First-principles data

crystal & symmetry & system & functional & remark & result \\
\hline
Be$_{12}$Mo & I4/mmm & neutral Be-on-Mo antisite (Be$_{Mo}$), 52-atom host supercell & r²SCAN & - & density of states within about 0.4 eV of the Fermi energy 0.147 states/eV per atom \\
F$_6$InZn & R-3 & - & LDA & - & density of states within about 0.2 eV of the Fermi energy 1.003 states/eV per atom \\
BiO$_3$Sc(001) surface & P2$_1$/c & film 15.0 angstroms in thickness & PBEsol & - & electron affinity (EA) 2.7 eV \\
Fe3Co4Ni5 & P2/m & Zn substituting for Ni (site 1 of 3), 1 in 10 & PBEsol & - & density of states within about 0.4 eV of the Fermi energy 0.889 states/eV per atom; spin polarisation in the vicinity of the Fermi level -41.74 %; net spin magnetization integrated over the cell 33.39 Bohr magnetons; highest spin moment of any atom 2.715 Bohr magnetons \\
CTi$_2$ & I4$_1$/amd & substitutional Zn impurity at the Ti site (Zn$_{Ti}$), 1 in every 16 substituted & rMS-RPBEl & doubtful: it includes the strain energy of another functional's geometry & substitutional energy 2.5 eV \\
AlCuRu & F-43m & - & PBEsol & - & B$_0$ 161 GPa \\
ScCuIn & P63/mmc & - & PET-OMat-S (machine-learned potential) & - & lowest zone-center optical phonon frequency (negative if imaginary) 23.76 cm-1 \\
As$_4$BiLa$_5$ & I4/mmm & - & HSE06 & - & density of states within about 0.2 eV of the Fermi energy 0.048 states/eV per atom \\